r²SCAN with semicore states predicts that an O atom (bonded to 3 Ga at 1.83 to 1.97 Å) in a-Ga-Zn-O (cation ratio Ga:Zn = 5:1) (defect-free, quenched sample 2) (remark: such values missed their lab check; a learned potential made the glass) has a ¹⁷O quadrupole coupling C_Q (eQV_zz/h) of 4.98 MHz.
HSE06 on r²SCAN geometries gives an H atom (neighbours Ga at 1.63 Å (which has 3 O), Zn at 1.78 Å (3 O); nearest O at 2.67 and 2.77 Å) at an O vacancy holding two H (charge 0; as two H on metals; the missing O was bonded to 2 In, 1 Ga and 1 Zn; nearest metals Ga at 1.7 Å, Zn at 2.1 Å, In at 2.5 Å, In at 2.8 Å and Ga at 2.9 Å) in low-density a-InGaZnO₄ model with ρ = 5.53 g·cm⁻³ (remark: such values missed their lab check, which had only other elements; a learned potential made the glass) a ²H quadrupolar coupling constant (C_Q) of 0.088 MHz and an asymmetry parameter of the nuclear quadrupole interaction of 0.09.
r²SCAN+rVV10 gives the reaction Si-H + HF → Si-F + H2 of one molecule with one Si-H bond in amorphous SiN:H containing 20 at.% hydrogen (modeled as Si₄₄N₆₂H₂₆) (at one 1.47 Å bond picked as typical, with the attacked Si bonded to H at 1.47, N at 1.72, N at 1.75 and N at 1.85 Å, and the leaving H to 1 Si, with the molecule beside it, before it reacts) (remark: the glass is a bond-switching model; other bonds change too) an interatomic distance from the attacked Si center to the leaving-group H of 1.45 Å, a Si···F separation of the attacked centre and the guest molecule's F of 3.18 Å, a separation between the incoming molecule's F and the transferred H of 1.01 Å and a distance d between the departing hydrogen and the hydrogen being transferred of 2.20 Å.
harmonic transition-state theory on rev-vdW-DF2 predicts that the dissociation of adsorbed SiH₃SiH into adsorbed SiH₃ and SiH on the Si-terminated Mo₃Si(110) surface (remark: this method missed its lab check on barriers) has a base-10 logarithm of the per-site reverse rate constant in s⁻¹ at 300 °C and unit coverages of 7.6.
PBE0-D3(BJ)//ωB97X-D3(BJ) gives dissociative attachment (e + PtH → Pt + H⁻, gas phase) (remark: not checked against measurements; a ground state's spin is unsure) a thermodynamic threshold (T = 0 K) of 2.80 eV.
r²SCAN-D4//ωB97X-D3(BJ) gives ion-pair production in the gas phase (e + SiCl₃I → SiCl₃⁺ + I⁻ + e) (remark: not checked against measurements) a thermodynamic threshold (T = 0 K) of 7.93 eV.
RPBE on r²SCAN geometries predicts that Ni dissolved in hexagonal B₂Zr [P6/mmm] (rich limits set by the pure elements or spontaneous vacancies, ignoring other compounds) (remark: the same calculation in r2SCAN missed its lab check; may not be converged with the cell's size; this route is in doubt) has a Q (V_Zr mechanism, equilibrium, Zr-rich, from the most stable site) of 12.91 eV and an equilibrium activation energy for diffusion by the Zr vacancy mechanism, relative to its most stable site (B-rich limit) of 6.10 eV.
rev-vdW-DF2 predicts that the decomposition of surface-bound CH₂CHCH₂ to surface-bound CH₂CCH₂ and hydrogen adatom on Mo(111) (remark: this method missed its lab check) has an activation energy (E_a) relative to the adsorbed reactant state of 0.75 eV.
r²SCAN+rVV10 predicts that the reaction BuSH → SBu* + H* (by S-H scission; BuSH = butanethiol) on Ru(0001) with 1 ML of H in fcc hollow sites (1.01 nm² cell) (remark: not checked against measurements) has a reaction energy with the products still adsorbed, referenced to the separated reactants of 0.13 eV.
PBE0-D3(BJ)//ωB97X-D3(BJ) predicts that the dissociation of GeO(OH) into Ge(OH) and O in the gas phase (remark: not checked against measurements) has a dissociation energy at 0 K of 4.06 eV.
binary-encounter-Bethe (BEB) theory on Hartree-Fock orbitals with an ωB97M-V threshold gives gaseous MoF5(OH) (name: pentafluoro(hydroxo)molybdenum) (remark: not checked against measurements; Hartree-Fock's electronic state may differ from DFT's) a maximum of the total ionization cross section σ_ion(E) for electron collisions of 9.31 Å² and a peak position of the electron-impact ionization cross section of 124 eV.
HSE06 on r²SCAN+rVV10 geometries predicts that Be-doped monoclinic Hf₀.₅Zr₀.₅O₂ (P21/c) with Be on 9.38% of cation sites and charge-compensating vacancies on 4.69% of O sites (stress-free, one quasi-random Zr15Hf14Be3O61 cell) (remark: not checked against measurements) has a ΔE relative to the polar Pca2_1 phase of -78.2 meV per formula unit.
r²SCAN+rVV10 gives a surface O atom (bonded to Si, and to W of the adsorbate; 0.1 Å above the adsorbate-free surface's top heavy atom) beside the adsorbed product of the step O-WF5* + H2O → O-WF4(OH)* + HF (earlier: WF6 binds at O-H and loses F as HF) on α-cristobalite SiO₂ (101) with silanol number α_OH = 4.9 nm⁻² (single silanols) (coverage 0.61 per nm²) (remark: the product may have lower forms) an interatomic distance between bonded O and Si atoms of 1.63 Å and a surface–adsorbate O–W bond length of 1.85 Å.
ωB97M-V//ωB97X-D3(BJ) gives the gas-phase dissociative ionization e⁻ + Zr(NMe2)3 → Zr(NMe2)2 + NMe2⁺ + 2 e⁻ (remark: not checked against measurements; a ground state's spin is unsure; spin-contaminated; the ion is taken intact, though it has a lower isomer) a thermodynamic threshold (T = 0 K) of 12.66 eV.
RPBE-D3//r²SCAN+rVV10 gives trisilylamine adsorbed on hydroxylated monoclinic ZrO2(-111), with 4.5 bridging OH per nm² (coverage 0.75 per nm², intact) (remark: not checked against measurements) an adsorption energy (negative if bound) of -1.03 eV.
PBEsol predicts that perovskite CaTiO₃ with 1 Al and 1 Nb both substituting for Ti per 8 formula units (lowest arrangement found, stress-free, space group P-1, pseudocubic axes a ≤ b ≤ c, single domain at 0 K and fixed strain) (remark: the same calculation in r2SCAN+rVV10 missed its lab check; a very soft mode makes the permittivity uncertain along one axis; functionals disagree over twofold along one direction; r2SCAN+rVV10 overestimates undoped CaTiO3's permittivity) has a lowest principal value of the static dielectric constant κ of 176, a second-largest principal static dielectric constant of 324 and an ε_static (largest eigenvalue) of 480.
r²SCAN-D4//ωB97X-D3(BJ) predicts that the gas-phase dissociative ionization e⁻ + ZnCl2(OH2) → ZnCl(OH2) + Cl⁺ + 2 e⁻ (remark: not checked against measurements) has a thermodynamic threshold (T = 0 K) of 17.55 eV.
r²SCAN-D4//ωB97X-D3(BJ) gives the reaction P(SH)₂(g) + e⁻ → P(SH)⁺(g) + SH(g) + 2e⁻ (remark: not checked against measurements) a thermodynamic threshold (T = 0 K) of 11.11 eV.
HSE06 predicts that N on O's site in amorphous In-Zn oxide (In:Zn = 1:2) (at an O site originally bonded to Zn at 1.95 Å, Zn at 2.03 Å, In at 2.12 Å, In at 2.51 Å, Fermi level at the conduction band minimum, against ½N2 and ½O2) (remark: a learned potential made the glass; not checked against measurements, and a related check on crystals missed; one site in one model) has an E_form, charge state -1 of 4.25 eV.
CCSD(T)//PBE0-D3(BJ) gives the gas-phase reaction GeF2 → GeF + F a BDE at 298 K of 545.4 kJ/mol.
harmonic transition-state theory on r²SCAN+rVV10//rev-vdW-DF2 predicts that the decomposition of surface-bound CH₂CHCHCHCHCHCC to surface-bound CHCHCHCHCHCHCC and hydrogen adatom on Cu(111) (remark: the same calculation in rev-vdW-DF2 missed its lab check on barriers) has a log10 of the rate constant of the forward reaction in s⁻¹ at 200 °C of 2.3, a log10 of the rate constant of the forward reaction in s⁻¹ at 300 °C of 4.1, a log10 of the rate constant of the forward reaction in s⁻¹ at 400 °C of 5.3 and a base-10 logarithm of the per-site reverse rate constant in s⁻¹ at 300 °C and unit coverages of 5.9.
r²SCAN+rVV10 gives bis(cyclopentadienyl)dihydridomolybdenum adsorbed on AlN(0001) with every outermost Al atom capped, 75% by NH₂ and 25% by NH₃ (1.00 nm² cell) (remark: not checked against measurements; the polar slab has an unscreened field) a molecular E_ads, negative for exothermic adsorption of -0.70 eV.
HSE06 on r²SCAN geometries (VASP) predicts that Tl substituting for In at an intrinsic stacking fault (ISF) on (111) in cubic AsIn [F4̄3m] (charge 0) (remark: not checked against measurements) has a segregation energy at the site closest to the fault plane (negative = bound) of 0.008 eV and a segregation energy at the lowest-energy site near the fault (negative = bound) of 0.000 eV.
ωB97M-V/C-PCM//B3LYP-D4 predicts that the aqueous cleavage of the Si-Ge bond of SiH-Ge at a corner of a ten-atom cage cut from silicon and capped with H, as on a (111) face, with Si elsewhere (a cluster model of SiGe) by OH⁻ (3 further explicit waters, etchant at 1 mol/L, direct path with no adduct) (remark: this method missed its lab check; ωB97M-V's barriers for Ge and SiGe are far above those from measured etch rates) has an effective activation Gibbs energy at 25 °C (maximum rise above the lowest preceding minimum, reactants included) of 48.5 kJ/mol and a log10 of the Eyring rate constant per bond (s⁻¹) at 25 °C and 1 M etchant of 4.3.